{"formula": "F loss from MoF₅* to give MoF₄* and F* on the Si-terminated (112) facet of tetragonal-phase MoSi₂ already covered by 14.5 F adatoms per nm²", "case": "1.24 nm² of surface per periodic cell", "xc": "rev-vdW-DF2", "remark": "the layer has a lower arrangement that the search missed; the surface itself rearranges; counts from the reactant's rearranged layer; the top may be too high, as its layer is in a higher form than the reactant's; may include a further rebuilding of the surface", "d(Mo–F) at the transition state for the bond being cleaved [angstrom]": 2.62, "TS imaginary mode frequency with a frozen slab (absolute value) [1/cm]": 75, "Q_ads^TS (Bader, net) [e]": -1.84, "ZPE correction to Ea,fwd [eV]": 0.03}